First-principles data

Task: estimate the transition-state theory on HSE06-D3(BJ)//r2SCAN+rVV10 result for the reaction Ru(tmm)(CO)3 → Ru(tmm)(CO)2* + CO (Ru(tmm)(CO)3 = tricarbonyl(trimethylenemethane)ruthenium) at a full inhibitor layer of trimethoxy(propyl)silane (bound by Si(nPr)(OMe)3 + H* → SiC5H13O2* + CH4O; 2.5 per nm²) on a-HfO₂ (6.7 OH/nm²) (1.19 nm² supercell, gas pressure 10 Pa) (remark: not checked against measurements; from a constrained structure, not a true saddle; one patch of a glass that a learned potential made; the final products' energy is unknown; with estimated vibrations).
Answer: log10 of the net turnover frequency in s⁻¹ at 150 °C, neglecting competing reactions -58.5, log10 of the net turnover frequency in s⁻¹ at 250 °C, neglecting competing reactions -47.4 and log10 of the net turnover frequency in s⁻¹ at 350 °C, neglecting competing reactions -39.8

Task: estimate the transition-state theory on rev-vdW-DF2//r2SCAN+rVV10 result for the reaction [C4H9N]H* + Ru(EtCp)2 → [C4H9N]Ru(EtCp)* + EtCpH (Ru(EtCp)2 = bis(ethylcyclopentadienyl)ruthenium) at a full inhibitor layer of butylamine (bound by BuNH2 → C4H10N* + ½ H2; 2.5 per nm²) on pristine Ru(0001) (1.57 nm² supercell, gas pressure 10 Pa) (remark: not checked against measurements; an unconfirmed saddle; the product can fall back, so it assumes a further step that takes 1 s; the separated products may be too high; with estimated vibrations).
Answer: log10 of the net turnover frequency in s⁻¹ at 150 °C, neglecting competing reactions -25.5, log10 of the net turnover frequency in s⁻¹ at 250 °C, neglecting competing reactions -20.6 and log10 of the net turnover frequency in s⁻¹ at 350 °C, neglecting competing reactions -17.1